Crystal, Symmetry, Case, Theory, Remark, ε(0), experimental value
tetragonal Ba3Hf2O7, "I4/mmm, tetragonal", (100) in-plane biaxial strain of -1.5%, DFT (PBEsol), -, 36.6, -
2H-ScCuO2, -, uniaxial [1-100] strain of -3%, DFT (PBEsol), -, 13.3, -
tetragonal RbClF, "I4/mmm, tetragonal", -, r2SCAN meta-GGA, -, 7.7, -
tetragonal LaYV2O8, "I-4, tetragonal", (100) in-plane biaxial strain of -3%, DFT (PBEsol), -, 17.7, -
tetragonal LaNaOTe, "P4/nmm, tetragonal", -, r2SCAN meta-GGA, -, 16.8, -
rhombohedral MgBeZn2S4, "R3m, rhombohedral", -, DFT (PBEsol), -, 8.4, -
trigonal Cs3H2Br, "P-3m1, trigonal", -, DFT (PBEsol), -, 8.1, -
tetragonal LiZnPO4, "I-4, tetragonal", uniaxial [100] strain of -1%, DFT (PBEsol), -, 5.8, -
tetragonal Sr2Ca2Sb2S, "I4/mmm, tetragonal", -, DFT (PBEsol), doubtful, 32.4, -
trigonal BaCa2P2, "P-3m1, trigonal", -, r2SCAN meta-GGA, -, 14.2, -
vacancy-ordered double perovskite Rb2SnCl6, Fm-3m, +2% uniaxial strain along [001], r²SCAN+D3(BJ), -, 6.1, -
RbLiCdS2, P3m1, -, DFT (PBEsol), -, 8.8, -
tetragonal KRbMg2As2, "P4mm, tetragonal", -, DFT (PBEsol), doubtful, 12.0, -
orthorhombic Na3HF2, "Immm, orthorhombic", -, DFT (PBEsol), -, 6.2, -
MgZn5GeO8, Immm, -, r2SCAN meta-GGA, -, 15.2, -
trigonal LiInS2, "P3m1, trigonal", -, DFT (PBEsol), -, 14.7, -
rhombohedral InAl3P2As2, "R3m, rhombohedral", (0001) in-plane biaxial strain of +2%, DFT (PBEsol), -, 12.2, -
CsSnCl2Br, Cm, -, SOGGA, doubtful, 34.2, -
tetragonal Zn2SnSiN4, "I-4, tetragonal", "+2% biaxial strain parallel to (001), zero out-of-plane strain", r²SCAN+D3(BJ), -, 11.2, -
wurtz-stannite Ag2CdSiS4, -, (010) in-plane biaxial strain of +2.4%, DFT (PBEsol), doubtful, 10.0, -
orthorhombic MgZnPtO4, "Imma, orthorhombic", -, DFT (PBEsol), doubtful, 10.0, -
monoclinic CuAl2Se3I, "Cm, monoclinic", -, DFT (PBEsol), doubtful, 8.8, -
orthorhombic Ga2Al2PAs3, "Fmm2, orthorhombic", -, r2SCAN meta-GGA, -, 11.4, -
AlAs, -, (111) in-plane biaxial strain of +2%, r²SCAN+D4, -, 10.4, "unstrained AlAs (zincblende, F-43m): static permittivity 10.1 (298 K)"
rhombohedral Cd2Mg5O7, "R3m, rhombohedral", -, r2SCAN meta-GGA, -, 6.8, -
triclinic CsSiTe3, "P-1, triclinic", -, DFT (PBEsol), doubtful, 16.5, -
hexagonal AgAuAl2O4, "P-6m2, hexagonal", -, DFT (PBEsol), -, 11.8, -
lithium niobate-type ZnGeO3, -, "ε = +2% along [11-20], all other strain components zero", DFT (PBEsol), -, 20.4, -
trigonal CaAl2Ge2O8, "P-3, trigonal", -, DFT (PBEsol), -, 7.8, -
cubic Be4Se3O, "P-43m, cubic", "ε = +2% along [110], all other strain components zero", r2SCAN meta-GGA, -, 10.7, -
YScIn2N4, P4mm, -, DFT (PBEsol), doubtful: two programs disagree under PBEsol, 94.3, -
Cs2HfBr6, R-3m, -, r2SCAN meta-GGA, -, 6.4, -